A B_C-H_i pair in 3C-silicon carbide [F-43m, no. 216] (3C polytype, charge +1, spin 1/2, about C2v symmetry, nucleus: C with 4 Si at 1.87 to 1.89 Å, 3.12 Å from the atom with the most spin, mean of 4 alike) was studied in DD-PBE0 on HSE06 geometries (remark: probably depends on the cell's size), where its isotropic ¹³C hyperfine coupling a equals 1.67 MHz, its axial ¹³C hyperfine coupling b (A∥ = a + 2b) equals 2.86 MHz and its net spin on the atom (in its Voronoi cell) equals 0.024 electrons.
A Be_C-O_C pair in diamond (carbon) (charge -1, spin 1/2, about Cs symmetry, nucleus: C with 4 C at 1.53 to 1.55 Å, 2.33 Å from the atom with the most spin) was studied in HSE06 hybrid DFT, where its isotropic ¹³C hyperfine coupling a equals 36.5 MHz, its axial ¹³C hyperfine coupling b (A∥ = a + 2b) equals 3.82 MHz, its net spin on the atom (in its Voronoi cell) equals 0.033 electrons, its net s spin on the atom (in its PAW sphere) equals 0.005 electrons and its net p spin on the atom (in its PAW sphere) equals 0.017 electrons.